Calculated properties

Br<sub>i</sub> diffusion in rhombohedral LAO (space group R-3c) (path: the lowest for long-range travel, charge +1) was studied in PBEsol (remark: rough, as the host's stress is far from linear; a rival form or path lies close; an unconfirmed saddle; depends on the cell's size; not checked against measurements), where its migration volume (positive if pressure raises the barrier) equals -0.5 Å³, its ∂E<sub>m</sub>/∂ε<sub>biax</sub> in the (001) plane, tensile strain positive equals 194 meV/%, its lower limit over orientations of the slope of hopping barrier versus tensile strain, uniaxial loading along [100] equals -74 meV/% and its largest (most positive) strain coefficient of the migration energy among orientations, under uniaxial tension along [100] equals 92 meV/%.
The Zr–vacancy pair moving on the Y sublattice in bixbyite yttria (path: the lowest for long-range travel, charge -2) was studied in r2SCAN (remark: a rival form or path lies close; not checked against measurements), where its migration volume (positive if pressure raises the barrier) equals 5.5 Å³, its lowest slope of migration energy vs. tensile biaxial strain in the (001) plane among hop orientations equals -245 meV/%, its strain derivative of the migration barrier for biaxial strain in the (001) plane (tensile positive), maximum over orientations equals 78 meV/%, its lower limit over orientations of the slope of hopping barrier versus tensile strain, uniaxial loading along [110] equals -153 meV/% and its largest (most positive) strain coefficient of the migration energy among orientations, under uniaxial tension along [110] equals 53 meV/%.
Within r2SCAN, Ag<sub>i</sub> diffusion in zinc-blende gallium arsenide (space group F-43m) (path: the lowest for long-range travel, charge +1) (remark: a rival form or path lies close; this method missed its lab check) is found to have a migration volume (positive if pressure raises the barrier) of 3.8 Å³, a ∂E<sub>m</sub>/∂ε<sub>biax</sub> in the (001) plane, tensile strain positive of -20 meV/%, a lower limit over orientations of the slope of hopping barrier versus tensile strain, uniaxial loading along [110] of -24 meV/% and a largest (most positive) strain coefficient of the migration energy among orientations, under uniaxial tension along [110] of 4 meV/%.
The Ta–vacancy pair moving on the W sublattice in bcc tungsten (path: the lowest for long-range travel) was studied in PBEsol (remark: this method missed its lab check), where its migration volume (positive if pressure raises the barrier) equals 0.7 Å³, its lowest slope of migration energy vs. tensile biaxial strain in the (110) plane among hop orientations equals -76 meV/%, its strain derivative of the migration barrier for biaxial strain in the (110) plane (tensile positive), maximum over orientations equals 49 meV/%, its lower limit over orientations of the slope of hopping barrier versus tensile strain, uniaxial loading along [100] equals -8 meV/% and its largest (most positive) strain coefficient of the migration energy among orientations, under uniaxial tension along [100] equals -3 meV/%.
Within r2SCAN, the C–vacancy pair moving on the O sublattice in theta-aluminum oxide (path: the lowest for long-range travel along one line, charge -2) (remark: a rival form or path lies close; not checked against measurements) is found to have a migration volume (positive if pressure raises the barrier) of -3.1 Å³, a ∂E<sub>m</sub>/∂ε<sub>biax</sub> in the (001) plane, tensile strain positive of 242 meV/% and a strain coefficient of the migration energy under uniaxial tension along [100] of 191 meV/%.
Ge<sub>i</sub> diffusion in cuprite (copper(I) oxide) (path: the lowest for long-range travel, charge +2) was studied in HSE06 (remark: a rival form or path lies close; not checked against measurements), where its migration volume (positive if pressure raises the barrier) equals -6.0 Å³, its lowest slope of migration energy vs. tensile biaxial strain in the (001) plane among hop orientations equals 11 meV/%, its strain derivative of the migration barrier for biaxial strain in the (001) plane (tensile positive), maximum over orientations equals 16 meV/%, its lower limit over orientations of the slope of hopping barrier versus tensile strain, uniaxial loading along [110] equals -13 meV/% and its largest (most positive) strain coefficient of the migration energy among orientations, under uniaxial tension along [110] equals 20 meV/%.
The Sn–vacancy pair moving on the Zr sublattice in rock-salt zirconium nitride (space group Fm-3m) (path: the lowest for long-range travel) was studied in RPBE (remark: a rival form or path lies close; not checked against measurements), where its migration volume (positive if pressure raises the barrier) equals 11.1 Å³, its lowest slope of migration energy vs. tensile biaxial strain in the (001) plane among hop orientations equals -291 meV/%, its strain derivative of the migration barrier for biaxial strain in the (001) plane (tensile positive), maximum over orientations equals -240 meV/%, its lower limit over orientations of the slope of hopping barrier versus tensile strain, uniaxial loading along [100] equals -120 meV/% and its largest (most positive) strain coefficient of the migration energy among orientations, under uniaxial tension along [100] equals -78 meV/%.
Within PBEsol, Ge<sub>i</sub> diffusion in alpha-beryllium oxide (path: the lowest for long-range travel within one plane, charge 0) (remark: a rival form or path lies close; not checked against measurements) is found to have a migration volume (positive if pressure raises the barrier) of 3.5 Å³, a ∂E<sub>m</sub>/∂ε<sub>biax</sub> in the (001) plane, tensile strain positive of -278 meV/%, a lower limit over orientations of the slope of hopping barrier versus tensile strain, uniaxial loading along [100] of -128 meV/% and a largest (most positive) strain coefficient of the migration energy among orientations, under uniaxial tension along [100] of -91 meV/%.
Within r2SCAN, the S–vacancy pair moving on the O sublattice in rutile germania (space group P4<sub>2</sub>/mnm) (path: the lowest for long-range travel within one plane, charge +2) (remark: a rival form or path lies close; not checked against measurements) is found to have a migration volume (positive if pressure raises the barrier) of 2.8 Å³, a ∂E<sub>m</sub>/∂ε<sub>biax</sub> in the (001) plane, tensile strain positive of -42 meV/%, a lower limit over orientations of the slope of hopping barrier versus tensile strain, uniaxial loading along [100] of -36 meV/% and a largest (most positive) strain coefficient of the migration energy among orientations, under uniaxial tension along [100] of 14 meV/%.
He<sub>i</sub> diffusion in α-titanium (space group P6<sub>3</sub>/mmc) (path: the lowest for long-range travel) was studied in r2SCAN (remark: a rival form or path lies close; the same calculation in PBEsol missed its lab check), where its migration volume (positive if pressure raises the barrier) equals 0.1 Å³, its ∂E<sub>m</sub>/∂ε<sub>biax</sub> in the (001) plane, tensile strain positive equals -27 meV/%, its lower limit over orientations of the slope of hopping barrier versus tensile strain, uniaxial loading along [100] equals -17 meV/% and its largest (most positive) strain coefficient of the migration energy among orientations, under uniaxial tension along [100] equals 8 meV/%.
Within PBEsol, Sn<sub>i</sub> diffusion in cubic scandia (space group Ia-3) (path: the lowest for long-range travel, charge +4) (remark: a rival form or path lies close; not checked against measurements) is found to have a migration volume (positive if pressure raises the barrier) of 9.1 Å³, a lowest slope of migration energy vs. tensile biaxial strain in the (001) plane among hop orientations of -191 meV/%, a strain derivative of the migration barrier for biaxial strain in the (001) plane (tensile positive), maximum over orientations of -54 meV/%, a lower limit over orientations of the slope of hopping barrier versus tensile strain, uniaxial loading along [110] of -104 meV/% and a largest (most positive) strain coefficient of the migration energy among orientations, under uniaxial tension along [110] of 8 meV/%.
Within HSE06, Au<sub>i</sub> diffusion in sinoite (disilicon dinitride oxide) (path: the lowest for long-range travel along one line, charge -1) (remark: a rival form or path lies close; not checked against measurements) is found to have a migration volume (positive if pressure raises the barrier) of 2.1 Å³, a ∂E<sub>m</sub>/∂ε<sub>biax</sub> in the (001) plane, tensile strain positive of -60 meV/% and a strain coefficient of the migration energy under uniaxial tension along [100] of -25 meV/%.
Ge<sub>i</sub> diffusion in zircon-type hafnium silicate (path: the lowest for long-range travel along one line, charge +4) was studied in PBEsol (remark: depends on the cell's size; a rival form or path lies close; not checked against measurements), where its migration volume (positive if pressure raises the barrier) equals -0.6 Å³, its ∂E<sub>m</sub>/∂ε<sub>biax</sub> in the (001) plane, tensile strain positive equals 3 meV/%, its lower limit over orientations of the slope of hopping barrier versus tensile strain, uniaxial loading along [100] equals -27 meV/% and its largest (most positive) strain coefficient of the migration energy among orientations, under uniaxial tension along [100] equals 30 meV/%.
The Au–vacancy pair moving on the Ta sublattice in rock-salt tantalum carbide (space group Fm-3m) (path: the lowest for long-range travel) was studied in RPBE (remark: a rival form or path lies close; not checked against measurements), where its migration volume (positive if pressure raises the barrier) equals 3.5 Å³, its lowest slope of migration energy vs. tensile biaxial strain in the (001) plane among hop orientations equals -162 meV/%, its strain derivative of the migration barrier for biaxial strain in the (001) plane (tensile positive), maximum over orientations equals -54 meV/%, its lower limit over orientations of the slope of hopping barrier versus tensile strain, uniaxial loading along [100] equals -94 meV/% and its largest (most positive) strain coefficient of the migration energy among orientations, under uniaxial tension along [100] equals -2 meV/%.
S<sub>i</sub> diffusion in zinc-blende indium phosphide (space group F-43m) (path: the lowest for long-range travel, charge 0) was studied in r2SCAN (remark: this method missed its lab check), where its migration volume (positive if pressure raises the barrier) equals 2.6 Å³, its lowest slope of migration energy vs. tensile biaxial strain in the (001) plane among hop orientations equals -37 meV/%, its strain derivative of the migration barrier for biaxial strain in the (001) plane (tensile positive), maximum over orientations equals 43 meV/%, its lower limit over orientations of the slope of hopping barrier versus tensile strain, uniaxial loading along [110] equals -18 meV/% and its largest (most positive) strain coefficient of the migration energy among orientations, under uniaxial tension along [110] equals 54 meV/%.
P migration by the vacancy mechanism in θ-TaN (space group P-6m2) (path: the lowest for long-range travel within one plane, on N's site, paired with a vacancy of N) was studied in r2SCAN (remark: a rival form or path lies close; a doubtful electronic state; not checked against measurements), where its migration volume (positive if pressure raises the barrier) equals 1.6 Å³, its ∂E<sub>m</sub>/∂ε<sub>biax</sub> in the (001) plane, tensile strain positive equals -112 meV/%, its lower limit over orientations of the slope of hopping barrier versus tensile strain, uniaxial loading along [100] equals -77 meV/% and its largest (most positive) strain coefficient of the migration energy among orientations, under uniaxial tension along [100] equals 34 meV/%.